## monoclinic hafnium oxide, complex formed by a Nb-on-Hf substitution and a Mg-on-Hf substitution, in its lowest form at each charge
r2SCAN meta-GGA results
remark: the pair may not be bound; not checked against measurements
ΔV_rel (q = -3, E_F = E_V): 6.7 Å³
relaxation volume at charge -3, Fermi level at the bottom of the conduction band: 4.1 Å³